1. φ-AgIn2 [I4/mcm], +1.6% biaxial strain in the (001) plane, other dimensions held: r2SCAN meta-GGA (remark: doubtful: the k-mesh, or the interpolation on it, may be too coarse) average DOS within approximately ±0.2 eV of the Fermi level 0.398 states/eV per atom, energy difference ΔE with respect to the unstrained lattice 4.987 meV atom⁻¹, mean in-plane stress σ_∥ (positive = tensile) 2.006 GPa